We ran GGA-PBEsol on rhombohedral In7PN4Sb2 (#160) and found that its formation energy is 0.1 eV per atom.
We ran SevenNet-0 (machine-learned potential) on rhombohedral MgHf2C (#160) (on the lattice of MgTi2C) and found that its bulk modulus is 121 GPa.